compound  case  theory  remark  F-H distance in the transition state (breaking bond) [Å]  magnitude of the transition state's imaginary frequency (rigid slab) [cm-1]  net Bader charge on the adsorbate in the transition state [e]  zero-point correction to the forward barrier [eV]
the reaction HF* → F* + H* on Si-terminated Mo3Si(110) precovered with 8.9 F per nm²  1.35 nm² cell  rev-vdW-DF2  the surface itself rearranges  1.22  1178  -0.43  -0.16